compound  case  method  smallest distance between an phosphorus atom and any titanium atom [Å]  smallest distance between an phosphorus atom and any silicon atom [Å]  P solute Bader net charge [e]  Δδn (normal expansion, relative to clean GB) [Å]
P-for-Si substitution at the (131) twin boundary of C54-TiSi2  1.37 solute atoms per nm², with a the shortest axis and c the longest  r2SCAN  2.50  2.50  -1.33  0.01